{"formula": "trigonal Pt2In3", "sg": "P-3m1, no. 164", "xc": "DFT (LDA)", "remark": "doubtful: it includes the strain energy of another functional's geometry", "ΔEf [eV per atom]": -0.41}
{"formula": "Pt6PbSb", "sg": "P4/mmm", "xc": "DFT-PBEsol", "remark": "doubtful: it includes the strain energy of another functional's geometry", "ΔEf [eV per atom]": -0.10}
{"formula": "tetragonal Ba3Zr2O7", "sg": "I4/mmm, no. 139", "xc": "DFT-PBE", "ΔEf [eV per atom]": -3.17}
{"formula": "HfTa3C2As2", "sg": "P3m1", "xc": "DFT (LDA)", "remark": "doubtful: it includes the strain energy of another functional's geometry", "ΔEf [eV per atom]": -0.34}
{"formula": "orthorhombic Ga2Al2AsN3", "sg": "Fmm2, no. 42", "xc": "r2SCAN+D3(BJ)", "remark": "doubtful: it includes the strain energy of another functional's geometry", "ΔEf [eV per atom]": -0.73}
{"formula": "rhombohedral Li2NbBiO6", "sg": "R3, no. 146", "xc": "DFT-PBE", "ΔEf [eV per atom]": -1.80}
{"formula": "cubic lithium barium fluoride (LiBaF3)", "sg": "Pm-3m, no. 221", "xc": "DFT-PBEsol", "ΔEf [eV per atom]": -3.52}
{"formula": "monoclinic scandium aluminate (ScAlO3)", "sg": "Cm, no. 8", "xc": "MACE-MPA-0 (machine-learned potential)", "ΔEf [eV per atom]": -3.31}
{"formula": "monoclinic V5W5Si6", "sg": "Cm, no. 8", "xc": "DFT-PBE", "ΔEf [eV per atom]": -0.39}
{"formula": "DyCoGa", "sg": "Pnma", "xc": "DFT-PBE", "ΔEf [eV per atom]": -0.50}
{"formula": "Sr2TiNbO6", "sg": "P4/mmm", "xc": "TPSS", "ΔEf [eV per atom]": -3.08}
{"formula": "rhombohedral MgCdSn2O6", "sg": "R3, no. 146", "xc": "SevenNet-l3i5+D3(BJ) (machine-learned potential)", "ΔEf [eV per atom]": -1.84}
{"formula": "rhombohedral Cd2Zn2SeTe3", "sg": "R3m, no. 160", "xc": "PET-OMAD-S (machine-learned potential)", "ΔEf [eV per atom]": -0.42}
{"formula": "orthorhombic strontium zirconate (SrZrO3)", "sg": "Imma, no. 74", "xc": "DFT-PBE", "ΔEf [eV per atom]": -3.32, "measured": "SrZrO3 (Pnma): formation enthalpy -422.6 kcal/mol (298 K)"}
{"formula": "orthorhombic SnSi3O8", "sg": "Pmm2, no. 25", "xc": "DFT-PBE", "ΔEf [eV per atom]": -2.20}
{"formula": "hexagonal Ba2Cu2PSb", "sg": "P-6m2, no. 187", "xc": "PBE+D4", "remark": "doubtful: it includes the strain energy of another functional's geometry", "ΔEf [eV per atom]": -0.61}